Compound	Case	Method	Remark	O 1s core-level binding energy (CLBE, from the surface's pre-adsorption vacuum level, aligned to one measured peak) [eV]	ΔBE(O 1s) vs. the substrate peak [eV]
(101) face of alpha-cristobalite SiO2 carrying 4.9 hydroxyls per square nanometre as single silanols	O atom (in C3H7O2Si; bonded to C; accepting 2 H bonds from O) of the adsorbed product of the step O-SiMe2(NMe2)* + HCOOH → O-SiMe2(O2CH)* + HNMe2 (earlier: SiMe2(NMe2)2 binds at O-H and loses NMe2 as HNMe2), coverage 0.61 per nm²	HSE06 ΔSCF on r2SCAN+rVV10 geometries	its lab check passed, but had no case like this; the product may have lower forms	538.82	0.87